MS-PBEl predicts that a C_{N} center (next to 1 Mo and 5 Ta) in MoTa3N4 [P2/m, no. 10] (1 in 16) has an electronic density of states near the Fermi level (within about 0.4 eV) of 0.322 states/eV per atom.

SCAN predicts that a neutral V_{Si} center in InCr6Si [Pm-3, no. 200] (32-atom cell) has an electronic density of states near the Fermi level (within about 0.4 eV) of 0.699 states/eV per atom.

HSE12 predicts that a neutral V_{Ga} center in Al3Ga2PdMg3 [P31m, no. 157] (27-atom cell) has an electronic density of states near the Fermi level (within about 0.4 eV) of 0.271 states/eV per atom.

GGA-PBEsol gives Pd7CaTa8 [Cm, no. 8] (middle pair) (remark: doubtful: the average over energy may be far from the value at the Fermi level itself, and can even change the other way) an electronic density of states near the Fermi level (within about 0.4 eV) of 0.753 states/eV per atom.

HSE06 predicts that a neutral V_{Ti} center in TiSi2NbC4 [P3m1, no. 156] (32-atom cell) has an electronic density of states near the Fermi level (within about 0.4 eV) of 0.266 states/eV per atom.

HSE06 predicts that an Ir_{Al} center in AlTi2C MAX phase (12.5% Ir) has an electronic density of states near the Fermi level (within about 0.4 eV) of 0.376 states/eV per atom.

r²SCAN gives Sr substituting for Ba (site 2 of 2) in Ba3Fe2AlO9 [P-3m1] (1 in 9) an electronic density of states near the Fermi level (within about 0.4 eV) of 0.213 states/eV per atom, a spin polarization around the Fermi energy of 24.21 %, a total spin magnetic moment of the cell of 21.01 μ_B and a largest local magnetic moment (spin contribution) of 3.734 μ_B.

HSE06 predicts that a neutral V_{Se} center (next to 4 Sr and 2 Y) in YSr4Se5 [I4/m, no. 87] (30-atom cell) has an electronic density of states near the Fermi level (within about 0.4 eV) of 0.283 states/eV per atom.

SG4 gives a neutral V_{S} center (site 6 of 6) in MoTaS3Se [P3m1, no. 156] (36-atom cell) an electronic density of states near the Fermi level (within about 0.4 eV) of 0.307 states/eV per atom.

r²SCAN predicts that a Cu_{Co} center in CoVSrP2 [I-4m2, no. 119] (1 in 5) has an electronic density of states near the Fermi level (within about 0.4 eV) of 0.550 states/eV per atom, a spin polarization around the Fermi energy of -5.06 %, a total spin magnetic moment of the cell of 9.575 μ_B and a largest local magnetic moment (spin contribution) of 1.260 μ_B.

GGA-PBEsol gives IrAl3 [P63/mmc] an electronic density of states near the Fermi level (within about 0.4 eV) of 0.229 states/eV per atom.

HSE06 gives ordered Zr0.5Ti0.5Sb [P21, no. 4] an electronic density of states near the Fermi level (within about 0.4 eV) of 0.409 states/eV per atom.

r²SCAN predicts that Cr substituting for Au in Nb3Au2 [I4/mmm] (1 in 10) has an electronic density of states near the Fermi level (within about 0.4 eV) of 0.642 states/eV per atom, a spin polarization around the Fermi energy of 1.33 %, a total spin magnetic moment of the cell of 4.151 μ_B and a largest local magnetic moment (spin contribution) of 3.774 μ_B.

WC predicts that rock-salt silver fluoride has an electronic density of states near the Fermi level (within about 0.4 eV) of 0.680 states/eV per atom.

GGA-PBEsol predicts that Y8CN3 [R-3m] has an electronic density of states near the Fermi level (within about 0.4 eV) of 0.806 states/eV per atom.

TASK gives MoSi2 [Pnma] an electronic density of states near the Fermi level (within about 0.4 eV) of 0.088 states/eV per atom.

HISS gives BiSn6Ni [C2/m, no. 12] an electronic density of states near the Fermi level (within about 0.4 eV) of 0.370 states/eV per atom.

r2SCAN+SOC predicts that As substituting for Si in IrPtSi [F-43m] (1 in 8) has an electronic density of states near the Fermi level (within about 0.4 eV) of 0.295 states/eV per atom.

MGGAC gives a neutral O interstitial in La12InSn3 [P4/mmm] (32-atom cell) an electronic density of states near the Fermi level (within about 0.4 eV) of 1.142 states/eV per atom.

WC gives InTi4MgC2 [P-6m2, no. 187] an electronic density of states near the Fermi level (within about 0.4 eV) of 0.612 states/eV per atom.

HSE06 predicts that a neutral N_{P} center in Al2In2N3P [Pm, no. 6] (32-atom cell) has an electronic density of states near the Fermi level (within about 0.4 eV) of 0.019 states/eV per atom.

GGA-PBEsol predicts that a S_{Se} center (site 3 of 3) in GaIn6Te4Se3 [Cm, no. 8] (1 in 9) has an electronic density of states near the Fermi level (within about 0.4 eV) of 0.416 states/eV per atom.

GGA-PBEsol predicts that a neutral V_{Zn} center in Zn6HfSc2 [P6/mmm, no. 191] (27-atom cell) has an electronic density of states near the Fermi level (within about 0.4 eV) of 0.727 states/eV per atom.

HSE12 predicts that a Li_{Pd} center in PdRhFe2 [P4/mmm, no. 123] (1 in 8) has an electronic density of states near the Fermi level (within about 0.4 eV) of 0.272 states/eV per atom, a total spin magnetic moment of the cell of 0.000 μ_B and a largest local magnetic moment (spin contribution) of 3.724 μ_B.